First-principles data

Q: What does r2SCAN+rVV10 give for In2Zn2S5 (R3m) (orbitals: In S Zn)?
A: The share of In s in the states at a free layer's Fermi level is 24 %, the share of In p in the states at a free layer's Fermi level is 5 %, the share of S s in the states at a free layer's Fermi level is 5 %, the share of S p in the states at a free layer's Fermi level is 57 %, the share of Zn s in the states at a free layer's Fermi level is 1 % and the share of Zn d in the states at a free layer's Fermi level is 4 %.

Q: What does r2SCAN+rVV10 give for In3Te4 (R-3m) (orbitals: In Te)?
A: The share of In s in the states at a free layer's Fermi level is 32 %, the share of In p in the states at a free layer's Fermi level is 22 %, the share of Te s in the states at a free layer's Fermi level is 2 % and the share of Te p in the states at a free layer's Fermi level is 41 %.